First-principles data

1. (100)-oriented orthorhombic nickel monosilicide surface (Pnma), thickness t = 7.7 Å: DFT (PBE) (remark: doubtful: it includes the strain energy of another functional's geometry) γ_surf 2.08 J/m^2
2. (100)-oriented BGeLiO4 surface (I-4), thickness t = 11.3 Å: HSE06 hybrid DFT computed Eg 5.34 eV
3. (001)-oriented face-centered cubic palladium surface, thickness t = 17.6 Å: r2SCAN+SOC vacuum work function 5.08 eV; vs expt.: Pd (Fm-3m): work function 5.22 eV (polycrystal, photoelectric effect)
4. (010)-oriented AsBCa surface (C2/m), thickness t = 3.6 Å: DFT (PBEsol) (remark: doubtful) electronic density of states near the Fermi level (within about 0.2 eV) 0.849 states/eV per atom
5. AuPd (R-3m), Pt at the Au position (Pt_Au), biaxial ε∥ = +0.8% in (0001) ({111} in cubic indices), 1/16 substitution: rSCAN (remark: doubtful) electronic density of states near the Fermi level (within about 0.4 eV) 0.676 states/eV per atom
6. MoS3SeTi (P3m1): GFN1-xTB (tight binding) (remark: doubtful: it relaxed to a cell whose proportions differ from the given one's by over 8%) electronic density of states near the Fermi level (within about 0.4 eV) 0.437 states/eV per atom
7. N4OSSi2Ti2 (Cm): DFT (PBE) theoretical density 3.158 g/cm3, mean nearest-neighbour distance 1.797 Å, cell parameter a 5.336 Å, b-axis length 9.855 Å, c lattice constant 5.192 Å, lattice angle β of the conventional cell 99.57 degrees
8. AsK2Li (Cmcm): DFT (PBE) cell parameter a 10.13 Å, b-axis length 8.118 Å, c lattice constant 6.004 Å, theoretical density 2.153 g/cm3, mean nearest-neighbour distance 2.953 Å, average distance between As and its 2 nearest neighbours 2.488 Å
9. Hg3Zn2SeTe4 (R3m), (11-20) surface, 8.8 Å film: DFT-LDA ionization potential 5.23 eV
10. Al2AsGaP2 (P1): WC computed largest eigenvalue gap in the neighborhood of the Fermi level 1.499 eV, computed ε(lowest unoccupied) − ε(highest occupied) 1.499 eV
11. IO3 (P-1), 2D sheet, 2 monolayers: PBE+D3(BJ) ionization potential 7.99 eV
12. (10-10)-oriented CRe2 surface (P63/mmc), thickness t = 5.0 Å: DFT (PBE) γ_surf 3.04 J/m^2